DFT results

We ran strained cells' stresses (r²SCAN) on Mg13HgSi7 (R3) (temperature: 300, bands: hse06, carriers: holes, doping: 19) and found that its AMSET input longitudinal modulus is 123 GPa.
We ran DFT (r2SCAN) on NiPtO3 (P2_1/c) and found that its bulk elastic modulus is 222 GPa.
We ran hybrid DFT (HSE06) on Ba3Sc2F12 (P4/mbm) and found that its computed direct band gap is 8.61 eV and its computed band-gap energy (incl. SOC) is 8.60 eV.
We ran TASK on Li3MgGeP3 (Cc) and found that its computed bandgap energy is 1.19 eV.